RbLaS2 (R-3m) was studied in TASK (remark: doubtful), where its hole mass (harmonic mean over directions) equals 0.942 m_e. Within PBE, cubic AuBiIn (F-43m) is found to have a density of states within about 0.2 eV of the Fermi level of 0.612 states/eV per atom and a mean Fermi velocity of 7.994 10⁵ m/s. Within PET-OMat-S (machine-learned potential), half-Heusler ScNiSb (+0.5% biaxial strain in the (111) plane) is found to have a volume of 19 Å³/atom. Within PBEsol, orthorhombic ZrNi2Si2 (Fmmm) is found to have a lattice constant a of 5.281 Å, a lattice constant b of 5.280 Å, a lattice constant c of 9.628 Å, a density of 6.550 g/cm³, a mean distance to the nearest neighbour of 2.374 Å and a mean distance from Zr to its 16 nearest neighbours of 2.965 Å.